First-principles data

HSE06+BSE run on zinc-blende BeSe in F-43m, #216, +1.6% biaxial (110) strain at constant perpendicular cell length finished: refractive index n at 589 nm with electron-hole interaction = 2.637
HSE06+BSE run on O2Te in C2, #5 finished: refractive index n at 589 nm with electron-hole interaction = 2.585; vs observed: O2Te (P41212): refractive index = 2.27 (at 633 nm)
HSE06+BSE run on Al2K2SSe3 in P1, #1 finished: refractive index n at 589 nm with electron-hole interaction = 2.131
HSE06+BSE run on Tl2CdZnF6 in P4/mmm, at 2 GPa finished: refractive index n at 589 nm with electron-hole interaction = 1.948
HSE06+BSE run on GeHfO8Si2 in Cmm2, #35, under 3 GPa finished: refractive index n at 589 nm with electron-hole interaction = 2.000
HSE06+BSE run on hafnium platinum silicide (HfPtSi) in F-43m, #216, uniaxial strain ∥ [001]: +1% finished: refractive index n at 589 nm with electron-hole interaction = 4.538
HSE06+BSE run on AlBN2 in P3m1, #156 finished: refractive index n at 589 nm with electron-hole interaction = 2.284
HSE06+BSE run on sodium lutetium oxide (NaLuO2) in I41/amd, #141 finished: refractive index n at 589 nm with electron-hole interaction = 2.011